Y5Sn3 in contact with Si (111) by r2SCAN -> interface energy per unit area 0.23 J/m^2
interfacial carbon impurity on silicon lattice sites, Ti5Si3(10-11) on Si(001), 1.69×10¹⁴/cm² by r2SCAN (remark: another sort of site lies lower; a lone dopant may differ; an idealized interface; this method failed its lab check) -> Φ_Bn 0.11 eV, hole barrier height 0.67 eV
film of Sr3Si on Al2O3 by r2SCAN (remark: a learned potential made the glass; this method failed a lab check: effective work function on HfO₂) -> effective work function 3.340 eV
oxygen interstitial at the TiGe2(010)/Ge(001) interface, 1.24×10¹⁴/cm² by HSE06 (remark: another sort of site lies lower; the contact is strongly strained; an idealized interface; the same calculation in r2SCAN failed its lab check) -> E(interstitial in Ge interior) − E(main interface site) 2.05 eV, ΔE vs. main interface site (Ge site, TiGe2 atomic layer 1) -0.61 eV, energy of an interstitial at the interface relative to the main interface site 0.00 eV, energy change on moving from the main interface site to an interstitial site in the interior of TiGe2 1.99 eV
tetragonal BaTiO3 (110)/Ga2AsP (100) [zincblende (110)] interface by r²SCAN+rVV10 -> work of separation 1.30 J/m^2, minimum interfacial distance 1.96 Å
SrS (100)/MgO (100) interface by r²SCAN+rVV10 with HSE06 band edges -> valence-band offset (SrS minus MgO) 0.89 eV, conduction-band offset (SrS minus MgO) -2.38 eV
TiS3 (001)/NiFe2O4 (100) [spinel (110)] interface by r²SCAN+rVV10 -> work of separation 0.44 J/m^2, minimum interfacial distance 2.56 Å, interfacial dipole shift -0.50 eV
R-3m TlBiTe2(10-14) on I4/mmm SnF4(001) by r²SCAN+rVV10 with HSE06 band edges -> conduction-band offset (TlBiTe2 minus SnF4) 0.16 eV
Cr3Si in contact with AlN (0001) by r²SCAN with HSE06 band edges (remark: this method failed its lab check) -> φ_Bn 2.10 eV, φ_Bp 3.51 eV
LuPd (110)/Ag2O (110) interface by r²SCAN+rVV10 (remark: this method failed a lab check: work of separation) -> work of separation 4.76 J/m^2
2L-TiGeTe by r²SCAN+rVV10 -> interlayer normal stiffness 37.1 GPa/nm, tangential stiffness 34.4 GPa/nm, vertical distance between the layers' facing surface atoms 2.986 Å
Y3Si5 in contact with Si (111) by r2SCAN -> interface energy per unit area 0.24 J/m^2
TiAlN2 (001) [rock salt (100)]/ZnSe (110) stack by r²SCAN+rVV10 with HSE06 band edges (remark: this method failed a lab check: a barrier's change between two metals on one substrate) -> φ_Bn 0.09 eV, φ_Bp 2.25 eV
ScSb (100)/Er2O2Se (01-11) interface by r²SCAN+rVV10 -> minimum interfacial distance 1.94 Å, interfacial dipole shift 0.49 eV
Ti3AlC2 on GaN(0001) by r²SCAN with HSE06 band edges (remark: this method failed its lab check) -> φ_Bn 2.15 eV, φ_Bp 1.01 eV
LaOF (001)/Ca4Al6O13 (100) interface by r²SCAN+rVV10 with HSE06 band edges -> valence-band offset (LaOF minus Ca4Al6O13) 1.31 eV, conduction-band offset (LaOF minus Ca4Al6O13) 2.11 eV
Cd (0001) on molybdenum disilicide-type WSi2 (001) by r²SCAN+rVV10 -> work of separation 1.56 J/m^2, interfacial work of adhesion (bounded above by 2γ of the metal) 0.92 J/m^2, equilibrium contact angle 0 degrees, interfacial distance 2.53 Å
TiZn3 in contact with AlGaN2 (0001) by r²SCAN with HSE06 band edges (remark: this method failed its lab check) -> φ_Bn 1.54 eV, φ_Bp 2.64 eV
amorphous La0.5Si0.5O1.5N0.17 on monolayer MoTe2 by r2SCAN (remark: a learned potential made the glass; this method failed its lab check) -> insulator mass density ρ 4.542 g/cm^3, insulator ε_∞ 3.341
MgGeO3 (010)/InVO4 (001) interface by r²SCAN+rVV10 with HSE06 band edges -> valence-band offset (MgGeO3 minus InVO4) 0.93 eV, conduction-band offset (MgGeO3 minus InVO4) 0.87 eV
Sn4As3 on ZnO(000-1) by r²SCAN with HSE06 band edges (remark: this method failed its lab check) -> φ_Bn 0.21 eV, φ_Bp 2.29 eV
CoZn on amorphous HfSiO4 by r²SCAN with HSE06 band edges (remark: a learned potential made the glass; doubtful) -> φ_Bp 4.621 eV
Zr on 3C-SiC(001) by r²SCAN with HSE06 band edges (remark: this method failed its lab check) -> φ_Bn 0.29 eV, φ_Bp 1.93 eV
Ta (110) on rhombohedral trifluoride-type AlF3 (10−10) by r²SCAN+rVV10 with HSE06 band edges -> φ_Bn 3.32 eV